DFT results

| crystal | symmetry | method | result |
|---|---|---|---|
| cubic YRu4P12 | No. 204 | r²SCAN | abs. cross section per particle volume (small sphere in water, 400–700 nm) 5.7 μm²/μm³; abs. cross section per particle volume (small sphere in water, 700–1350 nm) 1.6 μm²/μm³ |
| monoclinic FeI2 | No. 12 | r2SCAN+U+rVV10 | Pugh's ductility index (B/G) 1.85; vl 2.60 km/s; sound velocity vT (shear mode) 1.46 km/s; average acoustic velocity 1.62 km/s; characteristic Debye temperature Θ 152 K; lower limit of lattice thermal conductivity 0.30 W/m-K |
| La2Cu5Zn12 | R-3m | r²SCAN | number of electrons in occupied 3d states per Zn atom 10; Zn 3d-band center vs. EF (occupied states) -7.50 eV |
| orthorhombic BiTaO4 | - | r²SCAN | mh* along a 1.7 mₑ; hole effective mass along c 3.7 mₑ; b-axis hole mass mh,b 7.6 mₑ |
| tetragonal Zr2Ir9Zn | No. 123 | r²SCAN | dNN(Ir–Ir) 2.70 Å; Ir–Zn nearest-neighbor distance 2.70 Å; Zr–Ir nearest-neighbor distance 2.79 Å |
| Y6FeTe2 | P-62m | r2SCAN+rVV10 | number of electrons in occupied 4d states per Y atom 2.2; Y 4d-band center vs. EF (occupied states) -1.58 eV; number of electrons in occupied 3d states per Fe atom 6.7; Fe 3d-band center vs. EF (occupied states) -2.47 eV; number of electrons in occupied 5s states per Te atom 1.6; Te 5s-band center vs. EF (occupied states) -12.61 eV |
| C13H8Br2INO | P-1 | r2SCAN+rVV10 | calculated band gap Eg 2.15 eV |
| TlSe-type InGaSe2 | - | r2SCAN+rVV10 | lightness (L*) 63; a* (CIELAB colour) -3; CIE 1976 b* coordinate -3; CIE 1976 a,b chroma 4 |
| orthorhombic ZrNbCo | No. 69 | r²SCAN | elastic shear modulus 38.0 GPa; modulus of elasticity in tension 106 GPa; Poisson ratio (ν) 0.39; crystallographic density Dx 8.10 g/cc; B 163 GPa; A^U 1.2 |
| SrLaMnN4 | P21/m | r²SCAN | number of electrons in occupied 2p states per N atom 4.0; VBM-referenced center of mass of the occupied N 2p partial DOS -2.11 eV |
| tetragonal La2Ni4Sb3P | No. 115 | r²SCAN | number of electrons in occupied 5s states per Sb atom 1.5; Sb 5s-band center vs. EF (occupied states) -10.12 eV; number of electrons in occupied 5p states per Sb atom 3.5; Sb 5p-band center vs. EF (occupied states) -3.71 eV; number of electrons in occupied 3p states per P atom 3.6; P 3p-band center vs. EF (occupied states) -3.97 eV |
| Ti2AlGe3 | Amm2 | r²SCAN | elastic constant C11 252 GPa; elastic constant C12 105 GPa; elastic constant C13 52.0 GPa; elastic constant C22 234 GPa; elastic constant C23 54.5 GPa; elastic constant C33 191 GPa |
| monoclinic MgPd2Cu2 | No. 12 | r²SCAN | formation enthalpy -0.30 eV/atom |
| KCu2IBrCl | P21/m | r2SCAN + spin-orbit coupling | magnitude of the valence-band spin splitting 0.00 meV; coefficient α of the SOC-induced valence-band spin splitting 0.00 eV Å; magnitude of the conduction-band spin splitting 0.00 meV; spin-splitting strength α in the conduction band 0.00 eV Å |
| NH4Al(BH4)4 | Fddd | r2SCAN+rVV10 | Pugh's ductility index (B/G) 2.55; vl 4.73 km/s; sound velocity vT (shear mode) 2.40 km/s; average acoustic velocity 2.69 km/s; characteristic Debye temperature Θ 395 K; lower limit of lattice thermal conductivity 1.3 W/m-K |
| rhombohedral Ba2Pd6SnB | No. 166 | r²SCAN | number of electrons in occupied 5p states per Sn atom 3.1; Sn 5p-band center vs. EF (occupied states) -2.75 eV; number of electrons in occupied 2p states per B atom 2.5; B 2p-band center vs. EF (occupied states) -4.06 eV |
| Pb3EuCl8 | R-3m | HSE | calculated direct gap Eg^dir 1.11 eV |
| monoclinic LaAuZn11 | No. 12 | r²SCAN | absorptive part of the interband relative permittivity at 3 eV 11; absorptive part of the interband relative permittivity at 5 eV 5.3 |
| rhombohedral Na2PdNpO6 | No. 148 | r²SCAN | magnitude of the spin contribution to the neptunium magnetic moment in the presence of SOC 0.93 μ_B |
| orthorhombic La2RhAgZn4 | No. 38 | r²SCAN | real part of the dielectric constant at a wavelength of 633 nm -1.9; optical dielectric constant (imaginary part, 633 nm) 21 |
| orthorhombic NiPt6Al | No. 69 | r²SCAN | free-carrier plasma frequency 4.90 eV; rms electron group velocity at EF 4.15 ×10⁵ m/s; bulk resistivity × electron mean free path 9.79 ×10⁻¹⁶ Ω m²; lowest free-carrier plasma energy 4.04 eV; max. plasma freq. 6.04 eV; resistivity scaling figure of merit ρλ for the best axis 6.88 ×10⁻¹⁶ Ω m² |
| hexagonal Gd5Si3C | No. 193 | r²SCAN | formation enthalpy -0.62 eV/atom |
| hexagonal SrMg6Au4 | No. 187 | r²SCAN | absorptive part of the interband relative permittivity at 0.5 eV 97; absorptive part of the interband relative permittivity at 0.75 eV 78; absorptive part of the interband relative permittivity at 1 eV 45; absorptive part of the interband relative permittivity at 1.25 eV 28; absorptive part of the interband relative permittivity at 1.5 eV 19; absorptive part of the interband relative permittivity at 2 eV 13 |
| Sr2Au2Al | C2/c | r²SCAN | electric field gradient Vzz at Sr 5.07 ×10²¹ V/m²; electric field gradient asymmetry η at the strontium nucleus 0.77; unsigned quadrupole coupling constant (QCC) of Sr 37.4 MHz; highest ν_NQR(Sr) 5.92 MHz; electric field gradient Vzz at Al -0.90 ×10²¹ V/m²; electric field gradient asymmetry η at the aluminum nucleus 0.16 |
| triclinic MnHfV2O6 | No. 1 | r2SCAN+U | average Mn Bader charge 1.54 e; average Hf Bader charge 2.66 e; average V Bader charge 1.95 e; average O Bader charge -1.35 e |
| monoclinic Ca3Au3Ge | No. 12 | r²SCAN | mean Ca Bader volume 14.6 Å^3; mean Au Bader volume 33.5 Å^3; mean Ge Bader volume 22.9 Å^3 |
| PdF2 | P21/c | r²SCAN | calculated band gap Eg 1.00 eV |
| tetragonal CaSnO2S | No. 99 | r²SCAN | bandgap pressure coefficient αP 95.5 meV/GPa; calculated volumetric deformation potential of the energy gap -9.04 eV; calculated derivative of the smallest direct gap with respect to ln V -8.07 eV; B 94.7 GPa |
| monoclinic Na2MgCdF6 | No. 14 | r²SCAN | formation enthalpy -3.08 eV/atom |
| tetragonal CaMgPdGe2 | No. 119 | r²SCAN | PDOS(EF) of calcium 3d orbitals per eV per atom of Ca 0.20; PDOS(EF) of palladium 4d orbitals per eV per atom of Pd 0.24; PDOS(EF) of germanium 4s orbitals per eV per atom of Ge 0.027; PDOS(EF) of germanium 4p orbitals per eV per atom of Ge 0.35 |
| orthorhombic InBF4 | No. 62 | GW (G0W0@r2SCAN) | calculated direct gap Eg^dir 7.81 eV; renormalisation factor Z at the valence-band maximum 0.84; quasi-particle pole strength at the conduction band bottom 0.86; calculated band gap including spin-orbit coupling 7.77 eV; calculated direct gap Eg,dir with spin-orbit coupling included 7.79 eV |
| tetragonal Y2ScZr | No. 99 | r²SCAN | total magnetic moment per atom 0.00 μB per atom |